Computed values

compound  symmetry  system  functional  remark  result
ordered Ta₀.₅Nb₀.₅N  #164  neutral N vacancy, 36-atom cell  vdW-DF3-opt1  -  density of states within about 0.4 eV of the Fermi energy 0.382 states/eV per atom
ordered MoSe₁.₅Te₀.₅  #6  -  MS0  -  density of states within about 0.4 eV of the Fermi energy 0.240 states/eV per atom
Ag1 Co8 Cu1 Ru6  #1  -  HSE06  -  density of states within about 0.4 eV of the Fermi energy 0.466 states/eV per atom; degree of spin polarisation around EF -16.28 %; max. atomic spin moment ms 2.188 μB
Cu1 Ga1 Ir1 Pd1  #216  neutral Pd vacancy, 32-atom cell  PBEsol  -  density of states within about 0.4 eV of the Fermi energy 0.468 states/eV per atom
(101) Ca1 Cu4 Ni2 surface  #139  7.6 Å film  vdW-DF-cx  doubtful: it includes the strain energy of another functional's geometry  surface energy γ 2.12 J/m2
Hf3PtAl3Ge2  P-62m  (10-10) surface, 5.9 Å film  HSE06  doubtful: it includes the strain energy of another functional's geometry  surface energy γ 1.38 J/m2
Cu1 Ge1 P1 Se1  #160  Bi incorporated on the Se sublattice, 1 in 13  PBEsol  -  substitution energy E_sub 1.80 eV
Mo2RuNiSi2  R3m  -  BEEF-vdW  -  density of states within about 0.4 eV of the Fermi energy 0.849 states/eV per atom; degree of spin polarisation around EF 16.22 %; max. atomic spin moment ms 0.776 μB
Au1 Bi1  -  (001) film, about 12 Å thick  optB88-vdW  -  work function Φ 4.71 eV
La2YLuO6  P21/c  -  HSE06  -  calculated largest gap near EF 6.315 eV; calculated ε(lowest unoccupied) − ε(highest occupied) 6.315 eV
Cu1 Ta1 Ti1  #129  -  PBEsol  -  min. optical phonon freq. at Γ (imag. as negative) 100.7 cm^-1
As1 Cu1 Sr1  -  (11-20) film, about 8 Å thick (on the ordered crystal's own axes), with Bi for the outermost As  HISS  -  calculated band-gap energy 0.00 eV